First-principles data

## glassy HfF4, ligand transfer F* + SiCl2(CH3)2 → Cl* + SiFCl(CH3)2, which hands Cl to a top Hf atom (originally bonded to 6 F), 1.39 nm² surface cell
ωB97M-V//r²SCAN+rVV10 results
remark: r2SCAN+rVV10 missed its lab check on barriers; one site of one small amorphous model
energy barrier from the adsorbed state: 0.63 eV
TS energy relative to separated reactants: -0.13 eV
reverse barrier from the adsorbed products: 0.93 eV
overall barrier including desorption (largest rise from any state to a later one): 0.78 eV

## interstitial molecular H2 in amorphous In-Ga-Zn-O with In:Ga:Zn of 3:2:1, averaged over sites adjacent to voids, EF at the CBM, relative to H2 gas
r2SCAN results
remark: a learned potential made the glass; not checked against measurements
formation energy of molecular H2 (q = 0): 0.18 eV

## HF on bare WC(0001) (W termination), associative (non-dissociative) adsorption at 1.14 nm⁻²
r²SCAN+rVV10 results
surface deformation energy: 0.02 eV
adsorbate preparation energy: 0.05 eV
ΔE_int of the deformed adsorbate and slab: -0.51 eV
ΔEc,nl on adsorption (nonlocal dispersion term): -0.11 eV
change in zero-point vibrational energy on adsorption: 0.02 eV
highest normal-mode wavenumber of the adsorbate in the harmonic approximation: 3159 cm⁻¹

## HfCl4 on unpassivated C54-TiSi2(001), associative (non-dissociative) adsorption at 0.64 nm⁻²
rev-vdW-DF2 results
remark: may include a relaxation of the slab itself; partly dissociated, with a bond stretched by over 18%; the thin slab distorts; the surface is metastable, as it has a lower form
min. d(Hf–Si), adsorbate Hf to surface Si: 2.62 angstrom

## bilayer of MoSSe (S-Mo-Se from the bottom) on MoSe2 midway between AbA BcB and AbA CaC stacking, sites labeled bottom to top, uppercase for anions and lowercase for cations, strained to the same lattice parameter
HSE06-D3(BJ) on r²SCAN+rVV10 geometries results
remark: not checked against measurements
ΔV (top vacuum − bottom vacuum): 713.0 mV

## isolated neutral Ar–Zn atom pair, ΔE = E_pair − ΣE_atom, lowest electronic state identified
scalar-relativistic PBE0 results
remark: not checked against measurements
pair interaction energy at an interatomic distance of 3 Å: 0.145 eV
pair interaction energy at an interatomic distance of 3.25 Å: 0.064 eV
pair interaction energy at an interatomic distance of 3.5 Å: 0.024 eV

## gas-phase electron-impact dissociative ionization CF3CF2CH3 + e⁻ → CF3⁺ + CH3CF2 + 2e⁻, parent molecule: 1,1,1,2,2-pentafluoropropane
B2GP-PLYP-D3(BJ)//ωB97X-D3(BJ) results
remark: this method's mean absolute error is over its lab check's limit
thermochemical onset at 0 K: 13.03 eV

## bixbyite In2O3 [Ia-3], Ga on In's site next to a vacancy of In, charge 0, spin 1/2, on the In site with 6 O at a mean 2.19 Å and the In site with 6 O at a mean 2.19 Å, about C1 symmetry, nucleus: In with 6 O at 2.09 to 2.49 Å, 2.49 Å from the atom with the most spin
DD-PBE0 on HSE06 geometries results
remark: the isotropic part lacks core polarization
A_iso(¹¹⁵In): -30.1 MHz
axial hyperfine parameter b for indium-115 (with A∥ = a + 2b): 0.65 MHz